formula; symmetry; case; observed; functional; result
monoclinic O8 S2 Te1; C2/c; -; -; hybrid DFT (HSE06); calculated band gap 5.1 eV
Rb3TlRe4Se10; R3; -; -; r2SCAN+rVV10; volume 30 Å³ per atom
PdSiSe3; C2/m; (001) surface; -; r2SCAN+rVV10; ionization potential 5.9 eV
VW7; Im-3m; -; -; DFT (r2SCAN); formation energy -0.1 eV per atom
rhombohedral Cs2 Na1 Sb1; R3m; -; -; r2SCAN+rVV10; volume 44 Å³ per atom
rhombohedral Br4 Ca3 Mg1 Se1 Te1; R3m; -; -; HSE06+D3; net magnetic moment 0.0 μB per atom
La2Sn2O7 pyrochlore; -; -; -; DFT (r2SCAN); volume 14 Å³ per atom
Ba4Ca2NdAgHf8O24; Pm; temperature: 300; -; Boltzmann equation in r2SCAN; "mean lattice thermal conductivity in r2SCAN at 300 K 1.94 W/(m K); lattice thermal conductivity in its worst direction at 300 K by the Boltzmann equation in r2SCAN 1.80 W/(m K); ratio of the best direction's lattice thermal conductivity to the worst's at 300 K by the Boltzmann equation in r2SCAN 1.14; mean width of the phonons, as a share of their frequency, in r2SCAN at 300 K 3.8 %; share of the lattice thermal conductivity that is tunnelling between modes at 300 K by the Boltzmann equation in r2SCAN 36.71 %"
orthorhombic Ba2 Cs2 P1 Sb1; Cmm2; -; -; r2SCAN+rVV10; volume 47 Å³ per atom
Mg2GeS4; Fd-3m; -; -; r2SCAN+rVV10; bulk modulus 80 GPa
monoclinic Ge5 P6; C2/m; -; -; hybrid DFT (HSE06); volume 24 Å³ per atom
tetragonal Ge1 Ru4 Sn1 Zr2; P4/mmm; temperature: 300; -; r2SCAN+rVV10; "share of the heat-carrying phonons' scattering that is by four-phonon collisions at 300 K by the Boltzmann equation in r2SCAN 10.1 %; free path beyond which half of the heat is carried at 300 K by the Boltzmann equation in r2SCAN 27.2 nm; rise in the lattice thermal conductivity in r2SCAN with dispersion forces at 300 K with one isotope of each element 21.6 %"
trigonal Mo2 V1; P-3m1; (11-21)-oriented surface; -; DFT (r2SCAN); work function 3.8 eV
CuIn2PS2; I-4m2; -; -; DFT (r2SCAN); bulk modulus 71 GPa
orthorhombic Ge1 N2 Zn1; Pmc21; -; Ge1 N2 Zn1 (orthorhombic, Pna21): band gap 3.3 eV (direct); evGW0; calculated band gap 3.1 eV
tetragonal O2 Pd1 Zn1; P42/mmc; temperature: 300; -; DFT (r2SCAN); lattice thermal conductivity along c at 300 K by the Boltzmann equation in r2SCAN 18.02 W/(m K)